Calculations on a free-standing (111) film of 3 cation layers cut from monoclinic (P21/c) HfO2 (with 4 H2O taken up on each face per 49 Å² cell) with r2SCAN+rVV10 (remark: not checked against measurements; sensitive to the arrangement of H; the k-mesh can miss a band edge) yield an average ionization potential of the two surfaces of 6.34 eV, a mean of the top- and bottom-surface EAs of 1.39 eV and a calculated electronic band gap (counting any surface states) of 4.94 eV.

Calculations on an isolated slab with 5 metal-atom layers built from bulk ferroelectric Pca21 ZrO2 in the (111) orientation (polar axis ∥ c, adsorbate-free) with one-shot HSE06 on r2SCAN+rVV10 orbitals and geometries (remark: not checked against measurements; the k-mesh can miss a band edge) yield an ionization potential E_vac − E_VBM at the positively polarized surface of 6.47 eV, an ionization potential of the negatively polarized surface of 7.91 eV, an electron affinity E_vac − E_C on the side with positive bound polarization charge of 2.38 eV, an E_ea (negatively polarised face) of 3.81 eV and a calculated electronic band gap (counting any surface states) of 4.10 eV.

With one-shot HSE06 on r2SCAN+rVV10 orbitals and geometries, we obtain for an isolated slab with 6 metal-atom layers built from bulk P42/nmc Hf0.5Zr0.5O2 in the (001) orientation (indices based on a 3.6 × 3.6 × 5.2 Å unit cell, layered Hf/Zr ordering, 2 adsorbed NH3 per face, 26 Å² surface cell) (remark: this method missed its lab check; it may have no barrier to the lower form; sensitive to the arrangement of H; only metastable; the k-mesh can miss a band edge) an ionization energy (IE) from the bulk VBM to the mean vacuum level of the two faces of 5.39 eV.